Calculated properties

Crystal & Symmetry & Theory & Remark & Result \\
\hline
ScCoPdAl & F$\bar{4}$3m, no. 216 & r²SCAN + spin-orbit coupling & - & anisotropy constant K -0.75 MJ/m³; magnetic anisotropy energy (MAE) -0.28 meV per magnetic atom \\
Ba$_{4}$AuS$_{3}$ & Pmmm, no. 47 & r²SCAN+rVV10 & - & N(E$_{F}$) including spin-orbit coupling 0.37 per eV per atom \\
SrCa$_{4}$Rh & Immm, no. 71 & r2SCAN & - & interband ε$_{2}$ at 3 eV 3.9; interband ε$_{2}$ at 5 eV 2.3 \\
Rh$_{3}$Ga$_{2}$Al & P4/mmm, no. 123 & r2SCAN & metallic, and in good metals electrons carry most of the heat & bulk-to-shear modulus ratio 2.40; longitudinal speed of sound 5.82 km s⁻¹; transverse sound velocity 3.02 km s⁻¹; average sound velocity 3.38 km s⁻¹; T$_{D}$ 423 K; minimum lattice contribution to the thermal conductivity 1.2 W/(m K) \\
LiBi2InO6 & R3 & r2SCAN & - & shortest Li–O bond length 2.05 angstrom; shortest Bi–O bond length 2.10 angstrom; shortest In–O bond length 2.13 angstrom \\
C$_{14}$H$_{10}$Au$_{2}$CuN$_{6}$ & P2$_{1}$/c, no. 14 & r²SCAN+rVV10 & - & hole effective mass at 17 degrees from the crystallographic a direction 32 m0 \\
C24H20Cl2CuN4O4 & P-1 & r²SCAN+rVV10 & - & m*$_{DOS}$ (electrons) 6.6 m0; N$_{c}$ at 300 K 4.3e+20 cm^-3; spacing of the two lowest conduction bands in the spin channel of the CBM 0.29 eV; spin splitting between the conduction band edges 0.36 eV; m$_{h}$ 38 m0; DOS effective mass m*$_{DOS}$ (holes) 9.0 m0 \\
LaPd$_{2}$Au & Pmma, no. 51 & r2SCAN & - & elastic stiffness constant C$_{11}$ 169 GPa; elastic stiffness constant C$_{12}$ 72.7 GPa; elastic stiffness constant C$_{13}$ 70.3 GPa; elastic stiffness constant C$_{22}$ 187 GPa; elastic stiffness constant C$_{23}$ 88.2 GPa; elastic stiffness constant C$_{33}$ 131 GPa \\
La3Te2S & C2/m & r²SCAN+rVV10 & - & shortest La–S bond length 2.95 angstrom; shortest La–Te bond length 3.13 angstrom \\
C$_{13}$H$_{9}$ClN$_{2}$O$_{2}$ & P2$_{1}$, no. 4 & r²SCAN+rVV10 & - & E$_{f}$ -0.09 eV/atom \\
CoScO$_{3}$ & Pnma, no. 62 & r²SCAN+U & - & shear modulus 120 GPa; E-modulus 308 GPa; Poisson's ratio 0.28; volumetric mass density 5.45 g/cm³; bulk modulus −V(∂P/∂V) 234 GPa; universal elastic anisotropy index 0.31 \\
CsNaTiSe3 & Cmcm & r²SCAN+rVV10 shifted to the HSE06 gap & - & n$_{a}$(589 nm) 2.62; n$_{b}$(589 nm) 2.60; refractive index n in the crystallographic c direction at λ = 589 nm 3.39 \\